Computed values

Compound, Space group, System, Method, Remark, Result
FeGe2, I4/mcm, uniaxially strained by +2% along [100], PBEsol+DMFT, -, largest local d moment surviving at long times in the paramagnet 0.984 Bohr magnetons; max. d-shell μ_inst 1.925 Bohr magnetons; QP mass enhancement 2.734
CoAgAl5, R3m, at the lattice parameters of CoCuAl5, PBEsol+DMFT, -, largest local d moment surviving at long times in the paramagnet 0.319 Bohr magnetons; max. d-shell μ_inst 1.391 Bohr magnetons; QP mass enhancement 1.380
Mn5Al2, R-3m, -, PBEsol+DMFT, -, largest local d moment surviving at long times in the paramagnet 2.022 Bohr magnetons; max. d-shell μ_inst 2.652 Bohr magnetons
Ni2In3, P-3m1, -, PBEsol+DMFT, -, largest local d moment surviving at long times in the paramagnet 0.046 Bohr magnetons; max. d-shell μ_inst 0.954 Bohr magnetons; QP mass enhancement 1.215
CrPt2Al, P4/mmm, -, PBEsol+DMFT, -, largest local d moment surviving at long times in the paramagnet 3.963 Bohr magnetons; max. d-shell μ_inst 4.107 Bohr magnetons
Mo2VSe2Te4, P3m1, "(0001)-plane biaxial strain: +2%, cell clamped out of plane", PBEsol+DMFT, -, largest local d moment surviving at long times in the paramagnet 0.805 Bohr magnetons; max. d-shell μ_inst 1.945 Bohr magnetons; QP mass enhancement 1.678
TaWMoCo5, Amm2, -, PBEsol+DMFT, -, largest local d moment surviving at long times in the paramagnet 0.334 Bohr magnetons; max. d-shell μ_inst 1.754 Bohr magnetons; QP mass enhancement 1.436
RhMoO5, Amm2, pressure: 2 GPa, PBEsol+DMFT, -, largest local d moment surviving at long times in the paramagnet 0.166 Bohr magnetons; max. d-shell μ_inst 1.547 Bohr magnetons; QP mass enhancement 1.126
MnFe5GeGa, Amm2, +0.5% uniaxial strain along [010], PBEsol+DMFT, -, largest local d moment surviving at long times in the paramagnet 2.164 Bohr magnetons; max. d-shell μ_inst 2.763 Bohr magnetons
cubic BaFeO3, -, -, PBEsol+DMFT, -, largest local d moment surviving at long times in the paramagnet 3.815 Bohr magnetons; max. d-shell μ_inst 3.969 Bohr magnetons
RuCo2Ni, Cm, "(010)-plane biaxial strain: +4.5%, cell clamped out of plane", PBEsol+DMFT, -, largest local d moment surviving at long times in the paramagnet 0.894 Bohr magnetons; max. d-shell μ_inst 1.676 Bohr magnetons; QP mass enhancement 2.250
Ni6PdCo, P4/mmm, -, PBEsol+DMFT, -, largest local d moment surviving at long times in the paramagnet 1.419 Bohr magnetons; max. d-shell μ_inst 1.807 Bohr magnetons; QP mass enhancement 2.768
MnAl2Si, P6_3/mmc, -, PBEsol+DMFT, -, largest local d moment surviving at long times in the paramagnet 0.237 Bohr magnetons; max. d-shell μ_inst 1.826 Bohr magnetons; QP mass enhancement 1.271
L12 Fe3Ga, -, "ε = +1.5% along [111], all other strain components zero", PBEsol+DMFT, -, largest local d moment surviving at long times in the paramagnet 1.692 Bohr magnetons; max. d-shell μ_inst 2.279 Bohr magnetons
Fe6Ga2N, P4/mmm, -, PBEsol+DMFT, -, largest local d moment surviving at long times in the paramagnet 1.689 Bohr magnetons; max. d-shell μ_inst 2.276 Bohr magnetons
Rh4CuAl3, R-3m, uniaxially strained by -0.5% along [1-100], PBEsol+DMFT, -, largest local d moment surviving at long times in the paramagnet 0.053 Bohr magnetons; max. d-shell μ_inst 1.127 Bohr magnetons; QP mass enhancement 1.095
MnNi5Ag6, Immm, -, PBEsol+DMFT, -, largest local d moment surviving at long times in the paramagnet 3.831 Bohr magnetons; max. d-shell μ_inst 3.921 Bohr magnetons
CoNiAgSb4, C2/m, (010) in-plane biaxial strain of -1%, PBEsol+DMFT, -, largest local d moment surviving at long times in the paramagnet 0.196 Bohr magnetons; max. d-shell μ_inst 1.363 Bohr magnetons; QP mass enhancement 1.216
LaCoGe6, P4/mmm, -, PBEsol+DMFT, -, largest local d moment surviving at long times in the paramagnet 0.199 Bohr magnetons; max. d-shell μ_inst 1.378 Bohr magnetons; QP mass enhancement 1.130
V2CrC6, P6/mmm, at the lattice parameters of V2CrB6, PBEsol+DMFT, -, largest local d moment surviving at long times in the paramagnet 0.652 Bohr magnetons; max. d-shell μ_inst 1.919 Bohr magnetons; QP mass enhancement 1.478
AgNiS2, P63/mmc, "+2.25% biaxial strain in the (0001) plane, other dimensions held", PBEsol+DMFT, -, largest local d moment surviving at long times in the paramagnet 0.338 Bohr magnetons; max. d-shell μ_inst 1.163 Bohr magnetons; QP mass enhancement 1.442
Pd3Se2, Cmcm, -, PBEsol+DMFT, -, largest local d moment surviving at long times in the paramagnet 0.051 Bohr magnetons; max. d-shell μ_inst 0.826 Bohr magnetons; QP mass enhancement 1.083
HfNi2Al5, I4/mmm, -, PBEsol+DMFT, -, largest local d moment surviving at long times in the paramagnet 0.017 Bohr magnetons; max. d-shell μ_inst 0.923 Bohr magnetons; QP mass enhancement 1.074
MnIr3O8, R-3m, -1% uniaxial strain along [11-20], PBEsol+DMFT, -, largest local d moment surviving at long times in the paramagnet 3.109 Bohr magnetons; max. d-shell μ_inst 3.295 Bohr magnetons
NaFeSb2O6, R3, -, PBEsol+DMFT, not the ground state, largest local d moment surviving at long times in the paramagnet 4.708 Bohr magnetons; max. d-shell μ_inst 4.735 Bohr magnetons
Pd3Al, Pm-3m, -, PBEsol+DMFT, -, largest local d moment surviving at long times in the paramagnet 0.042 Bohr magnetons; max. d-shell μ_inst 0.698 Bohr magnetons; QP mass enhancement 1.069
MnCo2Ni8, C2/m, -, PBEsol+DMFT, -, largest local d moment surviving at long times in the paramagnet 3.354 Bohr magnetons; max. d-shell μ_inst 3.555 Bohr magnetons
Ti3TaZn2C2, P3m1, -, PBEsol+DMFT, -, largest local d moment surviving at long times in the paramagnet 0.116 Bohr magnetons; max. d-shell μ_inst 1.572 Bohr magnetons; QP mass enhancement 1.094
Mg2MnN3, P-1, -1% uniaxial strain along [001], PBEsol+DMFT, -, largest local d moment surviving at long times in the paramagnet 0.805 Bohr magnetons; max. d-shell μ_inst 1.953 Bohr magnetons; QP mass enhancement 2.149
MgNi2Ga, Fm-3m, -, PBEsol+DMFT, -, largest local d moment surviving at long times in the paramagnet 0.076 Bohr magnetons; max. d-shell μ_inst 0.926 Bohr magnetons; QP mass enhancement 1.292
Zr6IrCo, I4/mmm, -, PBEsol+DMFT, -, largest local d moment surviving at long times in the paramagnet 0.954 Bohr magnetons; max. d-shell μ_inst 1.620 Bohr magnetons; QP mass enhancement 1.808
Co7Ag, P-6m2, uniaxially strained by -1.2% along [11-20], PBEsol+DMFT, -, largest local d moment surviving at long times in the paramagnet 0.930 Bohr magnetons; max. d-shell μ_inst 1.643 Bohr magnetons; QP mass enhancement 2.571